{"formula": "clean tungsten (110) surface", "case": "reaction [C2H5S]* + HfCp(NMe2)3 → NMe2* + [C2H5S]Hf(C5H5)(NMe2)2 (HfCp(NMe2)3 = (cyclopentadienyl)tris(dimethylamido)hafnium) at a full inhibitor layer of ethanethiol (bound by EtSH → C2H5S* + ½ H2; 6.1 per nm²), in-plane cell area 1.48 nm², pressure of the gas 10 Pa", "xc": "transition-state theory on r2SCAN+rVV10", "remark": "not checked against measurements; from a constrained structure, not a true saddle; the final products' energy is unknown; with estimated vibrations", "base-10 logarithm of the per-site net rate in s⁻¹ at 150 °C, assuming no competing reactions": -74.2, "base-10 logarithm of the per-site net rate in s⁻¹ at 250 °C, assuming no competing reactions": -61.4, "base-10 logarithm of the per-site net rate in s⁻¹ at 350 °C, assuming no competing reactions": -52.6}
{"formula": "β-Si3N4(0001) with 6.0 × 10¹⁴ cm⁻² OH and 6.0 × 10¹⁴ cm⁻² NH", "case": "reaction Mo(C6H6)2 → Mo(C6H6)* + C6H6, in-plane cell area 1.50 nm², pressure of the gas 10 Pa", "xc": "transition-state theory on rev-vdW-DF2//r2SCAN+rVV10", "remark": "this method missed its lab check on sticking probabilities; a lower path may exist; a structure isn't fully relaxed; an upper limit; from a constrained structure, not a true saddle; the final products' energy is unknown; the product isn't quite the equation's; the slab has a lower form; with estimated vibrations", "base-10 logarithm of the per-site net rate in s⁻¹ at 150 °C, assuming no competing reactions": -28.9, "base-10 logarithm of the per-site net rate in s⁻¹ at 250 °C, assuming no competing reactions": -23.4, "base-10 logarithm of the per-site net rate in s⁻¹ at 350 °C, assuming no competing reactions": -19.7, "base-10 logarithm of the per-site net rate in s⁻¹ at 450 °C, assuming no competing reactions": -17.0}